Ca2BiF in P21/c, (001) surface, 3.4 Å film; HISS; EA: 2.46 eV
GaAl2BN4(100) in #82, 10.6 Å slab; PBEsol (remark: doubtful: a missing or small moment may come from starting with too little spin, or none); EA: 5.79 eV
Sr2MgS3(10-10) in #164, 7.0 Å slab; HSE06; EA: 2.34 eV
ordered InP0.4As0.4Sb0.2(010) in #8, 4.3 Å slab; r²SCAN; EA: 3.47 eV
Pb2CdSnTe4 in P4mm, (110) surface, 6.3 Å film; PBEsol; EA: 4.10 eV
Li2O(001) in #136, 4.6 Å slab; optB88-vdW; EA: 2.47 eV
LuAgTe2(100) in #113, 13.7 Å slab; HSE06; EA: 4.33 eV
Sb2S3, neutral antimony on the sulfur site (2-fold site) in a sheet, supercell size: 30 atoms; HSE03 (remark: doubtful); EA: 4.53 eV
KNaZnO2 in C2/c, (001) surface, 4.4 Å film; LDA; EA: 2.27 eV
ordered K0.8Na0.2At(11-20) in #166, 10.0 Å slab; HSEsol; EA: 2.28 eV
MgZn2Se2Te(100) in #44, 6.2 Å slab; PBEsol; EA: 3.56 eV
ZnInAsTe(11-20) in #160, 10.7 Å slab; HSE06; EA: 3.98 eV
ordered Mg0.25Cd0.75S0.75Se0.25(11-20) in #156, 6.2 Å slab; HSE06; EA: 3.51 eV
CsBr2 in I4/mmm, (110) surface, 13.8 Å film; HSE06; EA: 3.08 eV
TlFeBr3 in Pnma, (001) surface, 7.5 Å film; r2SCAN+rVV10; EA: 3.82 eV
ordered In0.5Ga0.5P0.75As0.25(11-20) in #156, 4.0 Å slab; r²SCAN; EA: 3.64 eV